GGA-PBEsol predicts that Mg4ZnCdSe6 in No. 12 has a ⟨d⟩ from the Se site to its 6 NNs of 2.729 Å.
PET-MAD-S 1.6 (machine-learned potential) gives Ga2Al3Sb5 in No. 119 an atomic volume of 29.3 Å³/atom.
OFR2 predicts that CaPb2WO6 in No. 12 (remark: doubtful: the cell and its end members may not have kept one structure) has a mixing energy relative to Ca3WO6 and Pb3WO6 in the C2/m structure of -44.55 meV/atom.
r²SCAN+rVV10 predicts that TiNbCN in No. 51 has a mean density of states in a window of roughly ±0.2 eV centred on EF of 0.315 states/eV per atom.
GGA-PBEsol predicts that BaCdCuAs2 in No. 119 has an elastic modulus C33 of 67.85 GPa, an elastic modulus C44 of 22.05 GPa, a polarization-averaged intraband plasma energy of 3.770 eV, a bare in-plane plasma frequency ωp,ab of 3.396 eV, an intraband plasma energy for polarisation parallel to the c axis of 4.424 eV and a direction-averaged ρλ of 20.38 10⁻¹⁶ Ω m².
DFT-LDA gives SiBiSe3 in P-31m an atomic volume of 26.0 Å³/atom.
GGA-PBEsol gives BeMg3Te4 in No. 121 an electron effective mass of 0.41 m_0.
rMS-RPBEl gives Nb4Mo in P-1 a mean density of states in a window of roughly ±0.4 eV centred on EF of 1.103 states/eV per atom.
PET-OMAD-S (machine-learned potential) gives Ti2MoAl in P4/mmm a VRH shear modulus G of 53.02 GPa, an E_VRH of 140.3 GPa, an elastic modulus C11 of 196.2 GPa, an elastic modulus C12 of 118.5 GPa, an elastic modulus C13 of 93.36 GPa and an elastic modulus C33 of 192.7 GPa.
GGA-PBEsol gives LuSbO4 in No. 13 a VRH shear modulus G of 58.05 GPa, an E_VRH of 146.6 GPa, a Poisson's ratio (Voigt–Reuss–Hill average) of 0.263, a longitudinal wave speed cL in a polycrystal of 4.717 km/s and a shear sound speed (polycrystalline) of 2.677 km/s.
vdW-DF-cx gives CuBiOTe in P4/nmm (+0.75% uniaxial strain along [100]) a mean density of states in a window of roughly ±0.2 eV centred on EF of 0.111 states/eV per atom.
evGW0@PBEsol predicts that InGa2Al2N5 in No. 160 has a calculated band gap of 2.08 eV.
r²SCAN gives Cs2PbBrI3 in Immm (remark: without LO-TO splitting) an ω_max(Γ) of 95 cm-1.
r²SCAN+D3(BJ) gives GeAsSe in Pnna (+0.75% uniaxial strain along [010]) a calculated band gap of 1.88 eV.
HSE gives half-Heusler ScPtSb in F-43m a calculated band gap of 1.06 eV.
DFT-LDA gives Lu2Cl3I3 in No. 174 a direction-averaged hole mass mh (harmonic mean) of 0.408 m_0.
r²SCAN gives BaSrPt in No. 107 (fixed BaSrCu cell) (remark: doubtful) a mean carrier speed at the Fermi energy of 2.942 10⁵ m/s.
optB86b-vdW gives SnBi2Se2Te2 in No. 160 ((0001)-plane biaxial strain: -0.8%) an energy difference ΔE with respect to the unstrained lattice of 0.879 meV/atom and a ⟨σ∥⟩ (tension positive) of -0.541 GPa.
GGA-PBEsol predicts that KBaSb in No. 129 has an electron effective mass of 0.26 m_0.
GGA-PBEsol gives CaMg2NBi in No. 123 a Debye temperature ΘD from the average sound velocity of 388.7 K.
HSE predicts that BaCoAsO6 in No. 149 has a density of 5.099 g/cm^3, a mean nearest-neighbour distance of 1.917 Å, a lattice parameter a of 4.891 Å, a unit-cell edge length c of 5.771 Å and a ⟨d⟩ from the Co site to its 6 NNs of 1.831 Å.
r²SCAN+SOC predicts that AlRu2B2 in No. 127 has a mean density of states in a window of roughly ±0.2 eV centred on EF of 0.394 states/eV per atom.
GGA-PBEsol predicts that WSi2C3 in No. 44 has a mean density of states in a window of roughly ±0.2 eV centred on EF of 0.484 states/eV per atom.
DD-RSH-CAM gives AlBr2 in No. 12 (fixed GaBr2 cell) a calculated minimum direct band gap of 6.026 eV.
r²SCAN predicts that BSi2P in No. 122 (-1.2% strain applied along the [100] axis) has an energy difference ΔE with respect to the unstrained lattice of 1.398 meV/atom and a uniaxial stress (tension positive) of -2.409 GPa.
r²SCAN+rVV10 predicts that Hf2TiS2Se4 in No. 156 (-4.5% (0001) biaxial strain, out-of-plane dimension fixed) has a mean density of states in a window of roughly ±0.2 eV centred on EF of 0.152 states/eV per atom.
DD-RSH-CAM gives InAl2P3 in No. 44 (under an applied pressure of 2 GPa) a calculated minimum direct band gap of 2.353 eV.
r²SCAN predicts that BaCdPt2O6 in No. 38 has an electron effective mass of 1.03 m_0.
GGA-PBEsol gives BaSrTe2 in No. 123 (-2% strain applied along the [001] axis) an energy difference ΔE with respect to the unstrained lattice of 4.406 meV/atom and a uniaxial stress (tension positive) of -1.830 GPa.
SevenNet-0 (machine-learned potential) predicts that PbSnS2 in No. 160 (remark: without LO-TO splitting) has an ω_max(Γ) of 224 cm-1.
GGA-PBEsol gives TaW2Nb in Pm a bulk modulus K of 256 GPa.
r²SCAN+D3(BJ) predicts that 1T-ZrTe2 (remark: without LO-TO splitting) has an ω_max(Γ) of 217 cm-1.